DFT results

Task: estimate the r2SCAN+rVV10 result for a free-standing (100) film of 7 cation layers cut from polar orthorhombic (Pca21) HfO2 (polar axis c, bare) (remark: not checked against measurements; the k-mesh can miss a band edge).
Answer: E_vac − E_VBM averaged over both surfaces 7.67 eV, EA (average of both surfaces) 3.38 eV and theoretical bandgap (counting any surface states) 4.3 eV

Q: What does HSE06 on r2SCAN+rVV10 geometries give for a slab model of the tetragonal Hf0.5Zr0.5O2 (001) surface (P42/nmc, free-standing, 4 cation layers) (indices based on a 3.6 × 3.6 × 5.2 Å unit cell, layered Hf/Zr ordering, 2 adsorbed H2O per face, 26 Å² surface cell) (remark: this method missed its lab check; it may have no barrier to the lower form; sensitive to the arrangement of H; only metastable; the k-mesh can miss a band edge)?
A: The bulk-referenced IP of the surface with the higher vacuum energy is 6.72 eV and the E_vac − E_VBM(bulk) on the side with the lower vacuum level is 6.13 eV.

Q: What does one-shot HSE06 on r2SCAN+rVV10 orbitals and geometries give for an isolated slab with 6 metal-atom layers built from bulk P21/c ZrO2 in the (100) orientation (double-sided H2O adsorption, 3 per side per 28 Å² cell) (remark: this method missed its lab check; some molecules are loosely bound and turn easily; sensitive to the arrangement of H; the k-mesh can miss a band edge)?
A: The E_vac − E_VBM(bulk) averaged over both surfaces is 7.28 eV.